crystal	case	method	remark	relative energy with respect to the ferroelectric Pca2_1 film [meV per formula unit]
titanium-doped Hf0.5Zr0.5O2, monoclinic P21/c polymorph, 12.5% cation-site doping	clamped to the polar phase's (001) plane at +2% biaxial strain, in its own lowest orientation, one quasi-random Hf14Zr14Ti4O64 cell	HSE06 on r2SCAN+rVV10 geometries	not checked against measurements	-84.4
tetragonal (P42/nmc) HfO2 with Y on 6.25% of the cation sites and compensating vacancies on 1.56% of the O sites	clamped to the polar phase's (001) plane at +1% biaxial strain, in its own lowest orientation, one quasi-random Hf30Y2O63 cell	DFT (LDA)	the same calculation in r2SCAN+rVV10 missed its lab check; the tetragonal cell is distorted, and is tetragonal only on average	38.7
antipolar o-Hf0.5Zr0.5O2 (Pbca) with 3.12% Zn cation substitution compensated by 1.56% vacancies on the O sublattice	clamped to the polar phase's (111) plane at +2% biaxial strain, in its own lowest orientation, one quasi-random Zr16Hf15ZnO63 cell	DFT-PBEsol	not checked against measurements	2.7
P42/nmc tetragonal HfO2, Mg on 6.25% of cation sites, compensating O vacancies on 3.12% of O sites	clamped to the polar phase's (111) plane at -2% biaxial strain, in its own lowest orientation, one quasi-random Hf30Mg2O62 cell	r2SCAN+rVV10	this method missed its lab check; the tetragonal cell is distorted, and is tetragonal only on average	1.7
ZrO2 in space group Pca2₁ (No. 29)	clamped to the polar phase's (011) plane at -2% biaxial strain, in its own lowest orientation	HSE06 on r2SCAN+rVV10 geometries	not checked against measurements	0.0
antipolar orthorhombic (Pbca) HfO2 with Y on 12.5% of the cation sites and compensating vacancies on 3.12% of the O sites	clamped to the polar phase's (111) plane at -2% biaxial strain, in its own lowest orientation, one quasi-random Hf28Y4O62 cell	DFT-PBEsol	not checked against measurements	4.5
polar orthorhombic (Pca21) Hf0.5Zr0.5O2 with Mg on 3.12% of the cation sites and compensating vacancies on 1.56% of the O sites	clamped to the polar phase's (001) plane at +1% biaxial strain, in its own lowest orientation, one quasi-random Zr16Hf15MgO63 cell	r2SCAN+rVV10	not checked against measurements	-5.6
polar orthorhombic (Pca21) Hf0.5Zr0.5O2 with Ba on 6.25% of the cation sites and compensating vacancies on 3.12% of the O sites	clamped to the polar phase's (001) plane at +2% biaxial strain, in its own lowest orientation, one quasi-random Hf15Zr15Ba2O62 cell	DFT (LDA)	not checked against measurements	-18.8
P42/nmc tetragonal ZrO2, Sc on 12.5% of cation sites, compensating O vacancies on 3.12% of O sites	clamped to the polar phase's (111) plane at 0% biaxial strain, in its own lowest orientation, one quasi-random Zr28Sc4O62 cell	DFT (LDA)	the same calculation in r2SCAN+rVV10 missed its lab check; the polar phase is strongly distorted	-26.3
P42/nmc tetragonal Hf0.5Zr0.5O2, Ba on 3.12% of cation sites, compensating O vacancies on 1.56% of O sites	clamped to the polar phase's (001) plane at -1% biaxial strain, in its own lowest orientation, one quasi-random Zr16Hf15BaO63 cell	DFT-PBEsol	the same calculation in r2SCAN+rVV10 missed its lab check; the tetragonal cell is distorted, and is tetragonal only on average	46.3
Hf0.5Zr0.5O2 in space group Pca2₁ (No. 29)	clamped to the polar phase's (101) plane at -3% biaxial strain, in its own lowest orientation, one quasi-random Hf16Zr16O64 cell	DFT-PBEsol	not checked against measurements	0.0
tetragonal HfO2:Sn (P42/nmc, Sn at 6.25% of cations)	clamped to the polar phase's (111) plane at -2% biaxial strain, in its own lowest orientation, one quasi-random Hf30Sn2O64 cell	r2SCAN+rVV10	this method missed its lab check; the tetragonal cell is distorted, and is tetragonal only on average	33.3
P42/nmc tetragonal ZrO2, Zn on 3.12% of cation sites, compensating O vacancies on 1.56% of O sites	clamped to the polar phase's (111) plane at 0% biaxial strain, in its own lowest orientation, one quasi-random Zr31ZnO63 cell	DFT-PBEsol	the same calculation in r2SCAN+rVV10 missed its lab check	13.0
tetragonal (P42/nmc) ZrO2 with In on 6.25% of the cation sites and compensating vacancies on 1.56% of the O sites	clamped to the polar phase's (111) plane at +2% biaxial strain, in its own lowest orientation, one quasi-random Zr30In2O63 cell	DFT-PBEsol	the same calculation in r2SCAN+rVV10 missed its lab check; the tetragonal cell is distorted, and is tetragonal only on average	-0.4
P42/nmc tetragonal HfO2, Sc on 6.25% of cation sites, compensating O vacancies on 1.56% of O sites	clamped to the polar phase's (111) plane at +2% biaxial strain, in its own lowest orientation, one quasi-random Hf30Sc2O63 cell	DFT-r2SCAN	the same calculation in r2SCAN+rVV10 missed its lab check; the tetragonal cell is distorted, and is tetragonal only on average	25.5
cerium-doped ZrO2, monoclinic P21/c polymorph, 12.5% cation-site doping	clamped to the polar phase's (001) plane at 0% biaxial strain, in its own lowest orientation, one quasi-random Zr28Ce4O64 cell	r2SCAN+rVV10	not checked against measurements	-3.0
P42/nmc tetragonal Hf0.5Zr0.5O2, La on 12.5% of cation sites, compensating O vacancies on 3.12% of O sites	clamped to the polar phase's (001) plane at 0% biaxial strain, in its own lowest orientation, one quasi-random Hf14Zr14La4O62 cell	HSE06 on r2SCAN+rVV10 geometries	the same calculation in r2SCAN+rVV10 missed its lab check; the tetragonal cell is distorted, and is tetragonal only on average	-14.4
antipolar o-ZrO2 (Pbca) with 6.25% La cation substitution compensated by 1.56% vacancies on the O sublattice	clamped to the polar phase's (111) plane at 0% biaxial strain, in its own lowest orientation, one quasi-random Zr30La2O63 cell	DFT-PBEsol	not checked against measurements	-4.4
N-substituted m-phase Hf0.5Zr0.5O2 (P21/c) with an anion-site N fraction of 3.12% and a compensating O-vacancy fraction of 1.56%	clamped to the polar phase's (001) plane at -2% biaxial strain, in its own lowest orientation, one quasi-random Hf16Zr16O61N2 cell	DFT (LDA)	not checked against measurements	-38.8
antipolar Pbca-HfO2 with 6.25% of the host cations replaced by yttrium and 6.25% by niobium	clamped to the polar phase's (001) plane at -2% biaxial strain, in its own lowest orientation, one quasi-random Hf28Y2Nb2O64 cell	DFT-r2SCAN	not checked against measurements	-41.7
monoclinic Hf0.5Zr0.5O2 (P21/c) with uncompensated O vacancies on 1.56% of O sites	clamped to the polar phase's (111) plane at 0% biaxial strain, in its own lowest orientation, one quasi-random Hf16Zr16O63 cell	DFT-PBEsol	not checked against measurements; the monoclinic phase is strongly distorted	41.5
polar orthorhombic (Pca21) HfO2 with Ti on 12.5% of the cation sites	clamped to the polar phase's (111) plane at -2% biaxial strain, in its own lowest orientation, one quasi-random Hf28Ti4O64 cell	DFT-PBEsol	not checked against measurements	0.0
tin-doped ZrO2, monoclinic P21/c polymorph, 6.25% cation-site doping	clamped to the polar phase's (111) plane at -2% biaxial strain, in its own lowest orientation, one quasi-random Zr30Sn2O64 cell	r2SCAN+rVV10	not checked against measurements; the monoclinic phase is strongly distorted	-1.3
polar orthorhombic (Pca21) ZrO2 with Ga on 6.25% of the cation sites and compensating vacancies on 1.56% of the O sites	clamped to the polar phase's (001) plane at +1% biaxial strain, in its own lowest orientation, one quasi-random Zr30Ga2O63 cell	DFT-PBEsol	not checked against measurements	-4.1